Computed values

Within r2SCAN, LaYIr4 in #216 is found to have a states at the Fermi level of 0.40 per eV per atom.
Ni3VTe2Se2 in Cmm2 was studied in r2SCAN, where its states at the Fermi level equals 0.52 per eV per atom.